Computed values

ωB97M-V/SMD//B3LYP-D4 gives the aqueous cleavage of the Si-O bond of Si(OH)2-O in the ring Si(OH)2O(Si(OH)2O) (a cluster model of strained SiO2) by OH⁻ (3 additional explicit water molecules, 1 M etchant, associative mechanism) (remark: this method missed its lab check) a Gibbs energy of the reactant complex relative to the separated reactants (25 °C) of -39.8 kJ/mol, a Gibbs energy of the first transition state relative to the separated reactants (Si-O forms and 2 H transfers, 25 °C) of 4.5 kJ/mol, a Gibbs energy of the intermediate relative to the separated reactants (adduct, 25 °C) of -64.4 kJ/mol, a Gibbs energy of the second transition state relative to the separated reactants (Si-O breaks, 25 °C) of -61.5 kJ/mol and a Gibbs energy of the product complex relative to the separated reactants (25 °C) of -112.6 kJ/mol.
LC-ωPBE-D3(BJ)/SMD//B3LYP-D4 gives the aqueous cleavage of the Si-N bond of Si(OH)3-N(SiH3)2 (a cluster model of silicon nitride) by HF (3 further explicit waters, etchant at 1 mol/L, associative path) (remark: this method missed its lab check) a Gibbs energy of the reactant complex relative to the separated reactants (25 °C) of 19.3 kJ/mol, a Gibbs energy of the first transition state relative to the separated reactants (Si-F forms and 2 H transfers, 25 °C) of 62.5 kJ/mol, a Gibbs energy of the first intermediate relative to the separated reactants (adduct, 25 °C) of 46.1 kJ/mol, a Gibbs energy of the second transition state relative to the separated reactants (H transfer, 25 °C) of 61.2 kJ/mol, a Gibbs energy of the second intermediate relative to the separated reactants (adduct, 25 °C) of 17.7 kJ/mol and a Gibbs energy of the third transition state relative to the separated reactants (Si-N breaks, 25 °C) of 20.3 kJ/mol.
r2SCAN-D4/SMD//B3LYP-D4 gives Si-C bond scission in Si(OSiH3)3-CH3 (low-k SiCOH cluster model) by aqueous F⁻ in the presence of NH4⁺ (adduct-free direct pathway, 1 M etchant as a preformed complex, 3 added explicit waters) (remark: this method missed its lab check) a Gibbs energy of the reactant complex relative to the separated reactants (25 °C) of 31.9 kJ/mol, a Gibbs energy of the transition state relative to the separated reactants (Si-F forms, Si-C breaks and H transfer, 25 °C) of 172.4 kJ/mol and a Gibbs energy of the product complex relative to the separated reactants (25 °C) of -66.2 kJ/mol.
ωB97M-V/C-PCM//B3LYP-D4 gives the aqueous cleavage of the Si-O bond of SiF2-O in the ring SiF2O(SiH2O)4 (a cluster model of SiO2) by OH⁻ (3 further explicit waters, etchant at 1 mol/L, associative path) (remark: this method missed its lab check) a Gibbs energy of the reactant complex relative to the separated reactants (25 °C) of 35.2 kJ/mol, a Gibbs energy of the intermediate relative to the separated reactants (adduct, 25 °C) of -63.7 kJ/mol, a Gibbs energy of the second transition state relative to the separated reactants (Si-O breaks, 25 °C) of -4.7 kJ/mol and a Gibbs energy of the product complex relative to the separated reactants (25 °C) of -50.7 kJ/mol.
r2SCAN-D4/SMD//B3LYP-D4 predicts that the aqueous oxidation of the Si-H bond of SiH(SiH3)2-H (a cluster model of silicon) by HO2⁻ (1 further explicit water, etchant at 1 mol/L, multistep oxidation) (remark: this method missed its lab check; with so few waters the separated reactants lie too high, so the etchant seems too reactive) has a Gibbs energy of the reactant complex relative to the separated reactants (25 °C) of 24.2 kJ/mol, a Gibbs energy of the intermediate relative to the separated reactants (adduct, 25 °C) of 6.2 kJ/mol, a Gibbs energy of the second transition state relative to the separated reactants (H-O forms, Si-H breaks and O-O breaks, 25 °C) of 23.2 kJ/mol and a Gibbs energy of the product complex relative to the separated reactants (25 °C) of -416.1 kJ/mol.
DLPNO-CCSD(T)/CBS//B3LYP-D4 plus ωB97M-V/SMD solvation gives the aqueous cleavage of the Al-O bond of [C2H8AlO8]⁺ (SMILES O=C1[O][Al+:1](<-[OH2])(<-[OH2])(<-[OH2])(<-[OH2:2])[O]C1=O, between its mapped atoms) by water (solvent exchange reaction in pure water, 3 more waters included explicitly) (remark: this method missed its lab check) a Gibbs energy of the reactant complex relative to the separated reactants (25 °C) of -10.7 kJ/mol, a Gibbs energy of the transition state relative to the separated reactants (Al-O breaks, 25 °C) of 26.5 kJ/mol and a Gibbs energy of the product complex relative to the separated reactants (25 °C) of -15.0 kJ/mol.
PBE0-D3(BJ)/SMD//B3LYP-D4 predicts that the aqueous cleavage of the Si-O bond of Si(OH)3-OSn(OH)3 (a cluster model of a silicate of Sn) by F⁻ (3 further explicit waters, etchant at 1 mol/L, associative path) (remark: this method missed its lab check; includes the metal's uptake of water; the metal may hold too few waters; forms with a further bridge, which can be much lower, were left out) has a Gibbs energy of the reactant complex relative to the separated reactants (25 °C) of -47.1 kJ/mol, a Gibbs energy of the first transition state relative to the separated reactants (Si-F forms, 25 °C) of 10.1 kJ/mol, a Gibbs energy of the first intermediate relative to the separated reactants (adduct, 25 °C) of 4.7 kJ/mol, a Gibbs energy of the second transition state relative to the separated reactants (2 H transfers, 25 °C) of 13.9 kJ/mol, a Gibbs energy of the second intermediate relative to the separated reactants (adduct, 25 °C) of -16.5 kJ/mol and a Gibbs energy of the third transition state relative to the separated reactants (Si-O breaks, 25 °C) of -4.8 kJ/mol.
ωB97M-V/SMD//B3LYP-D4 predicts that the aqueous cleavage of the Si-N bond of Si(OSi(OH)3)(OH)2-NHSiH3 (a cluster model of nitride with silica on it) by water (helped by H3PO4) (3 additional explicit water molecules, 1 M etchant, associative mechanism) (remark: this method missed its lab check) has a Gibbs energy of the reactant complex relative to the separated reactants (25 °C) of 15.7 kJ/mol, a Gibbs energy of the first transition state relative to the separated reactants (Si-O forms, 25 °C) of 39.1 kJ/mol, a Gibbs energy of the intermediate relative to the separated reactants (adduct, 25 °C) of 23.1 kJ/mol, a Gibbs energy of the second transition state relative to the separated reactants (Si-N breaks and H transfer, 25 °C) of 37.2 kJ/mol and a Gibbs energy of the product complex relative to the separated reactants (25 °C) of -38.0 kJ/mol.
r2SCAN-D4/SMD//B3LYP-D4 gives aqueous-phase silicon–nitrogen bond hydrolysis assisted by H3PO4 in silicon nitride modeled as the Si(NHSiH3)(NH2)2-NHSiH3 cluster (3 additional explicit water molecules, 1 M etchant, associative mechanism) (remark: this method missed its lab check) a Gibbs energy of the reactant complex relative to the separated reactants (25 °C) of -19.7 kJ/mol, a Gibbs energy of the first transition state relative to the separated reactants (Si-O forms, 25 °C) of 14.6 kJ/mol, a Gibbs energy of the first intermediate relative to the separated reactants (adduct, 25 °C) of -8.3 kJ/mol, a Gibbs energy of the second transition state relative to the separated reactants (H transfer, 25 °C) of -5.4 kJ/mol, a Gibbs energy of the second intermediate relative to the separated reactants (adduct, 25 °C) of -2.2 kJ/mol and a Gibbs energy of the third intermediate relative to the separated reactants (adduct, 25 °C) of -58.2 kJ/mol.
PBE0-D3(BJ)/SMD//B3LYP-D4 gives HF2⁻ attack on cluster-modeled low-k organosilicate (SiF3-CH3) in water with Si-C bond rupture (4 additional explicit water molecules, 1 M etchant, associative mechanism) (remark: this method missed its lab check) a Gibbs energy of the reactant complex relative to the separated reactants (25 °C) of 28.6 kJ/mol, a Gibbs energy of the first transition state relative to the separated reactants (Si-F forms, 25 °C) of 40.5 kJ/mol, a Gibbs energy of the first intermediate relative to the separated reactants (adduct, 25 °C) of 6.1 kJ/mol, a Gibbs energy of the second transition state relative to the separated reactants (Si-F forms and H transfer, 25 °C) of 39.5 kJ/mol, a Gibbs energy of the second intermediate relative to the separated reactants (adduct, 25 °C) of 33.8 kJ/mol and a Gibbs energy of the third transition state relative to the separated reactants (Si-C breaks and 3 H transfers, 25 °C) of 115.2 kJ/mol.
LC-ωPBE-D3(BJ)/SMD//B3LYP-D4 predicts that the aqueous cleavage of the Si-O bond of Si(OH)3-OH by water (helped by H3PO4) (3 additional explicit water molecules, 1 M etchant, associative mechanism) (remark: this method missed its lab check) has a Gibbs energy of the reactant complex relative to the separated reactants (25 °C) of 26.8 kJ/mol, a Gibbs energy of the first intermediate relative to the separated reactants (adduct, 25 °C) of 77.4 kJ/mol, a Gibbs energy of the second intermediate relative to the separated reactants (adduct, 25 °C) of 68.2 kJ/mol and a Gibbs energy of the product complex relative to the separated reactants (25 °C) of 19.6 kJ/mol.
PBE0-D3(BJ)/SMD//B3LYP-D4 gives the aqueous cleavage of the B-O bond of B(OH)2-OPO(OH)2 (a cluster model of borophosphosilicate glass) by F⁻ (3 additional explicit water molecules, 1 M etchant, associative mechanism) (remark: this method missed its lab check) a Gibbs energy of the reactant complex relative to the separated reactants (25 °C) of -36.2 kJ/mol, a Gibbs energy of the first transition state relative to the separated reactants (B-F forms and H transfer, 25 °C) of -1.9 kJ/mol, a Gibbs energy of the intermediate relative to the separated reactants (adduct, 25 °C) of -42.2 kJ/mol, a Gibbs energy of the second transition state relative to the separated reactants (B-O breaks, 25 °C) of -7.2 kJ/mol and a Gibbs energy of the product complex relative to the separated reactants (25 °C) of -47.4 kJ/mol.
PBE0-D3(BJ)/SMD//B3LYP-D4 gives the aqueous cleavage of the Si-O bond of Si(CH3)2(OSi(CH3)3)-OSi(CH3)3 by OH⁻ (3 additional explicit water molecules, 1 M etchant, associative mechanism) (remark: this method missed its lab check) a Gibbs energy of the reactant complex relative to the separated reactants (25 °C) of 30.5 kJ/mol, a Gibbs energy of the intermediate relative to the separated reactants (adduct, 25 °C) of 93.3 kJ/mol, a Gibbs energy of the second transition state relative to the separated reactants (Si-O breaks, 25 °C) of 99.7 kJ/mol and a Gibbs energy of the product complex relative to the separated reactants (25 °C) of 12.2 kJ/mol.
LC-ωPBE-D3(BJ)/SMD//B3LYP-D4 predicts that the aqueous cleavage of the Ge-S bond of Ge(OH)3-SGeH3 (a cluster model of sulfur-passivated germanium) by H3PO4 (3 further explicit waters, etchant at 1 mol/L, associative path) (remark: this method missed its lab check) has a Gibbs energy of the reactant complex relative to the separated reactants (25 °C) of 26.9 kJ/mol, a Gibbs energy of the first transition state relative to the separated reactants (Ge-O forms and H transfer, 25 °C) of 66.9 kJ/mol, a Gibbs energy of the intermediate relative to the separated reactants (adduct, 25 °C) of 27.5 kJ/mol, a Gibbs energy of the second transition state relative to the separated reactants (Ge-S breaks and H transfer, 25 °C) of 82.3 kJ/mol and a Gibbs energy of the product complex relative to the separated reactants (25 °C) of 32.3 kJ/mol.
ωB97M-V/C-PCM//B3LYP-D4 gives the breaking of the Si–N bond by an aqueous OH⁻ ion in a Si(OSiH3)3-NHSiH3 cluster representing silicon oxynitride (3 additional explicit water molecules, 1 M etchant, associative mechanism) (remark: this method missed its lab check) a Gibbs energy of the reactant complex relative to the separated reactants (25 °C) of 35.5 kJ/mol, a Gibbs energy of the first transition state relative to the separated reactants (Si-O forms, 25 °C) of 38.8 kJ/mol, a Gibbs energy of the first intermediate relative to the separated reactants (adduct, 25 °C) of -5.4 kJ/mol, a Gibbs energy of the second transition state relative to the separated reactants (H transfer, 25 °C) of 32.4 kJ/mol, a Gibbs energy of the second intermediate relative to the separated reactants (adduct, 25 °C) of 20.3 kJ/mol and a Gibbs energy of the product complex relative to the separated reactants (25 °C) of -32.7 kJ/mol.
ωB97M-V/C-PCM//B3LYP-D4 predicts that the oxidative reaction of H2O2 with the Ge–H bond of GeH(SiH3)2–H (a molecular model of SiGe) in aqueous medium (concerted oxidation with 3 additional explicit waters, etchant concentration 1 mol L⁻¹) (remark: this method missed its lab check) has a Gibbs energy of the reactant complex relative to the separated reactants (25 °C) of 39.5 kJ/mol and a Gibbs energy of the product complex relative to the separated reactants (25 °C) of -326.1 kJ/mol.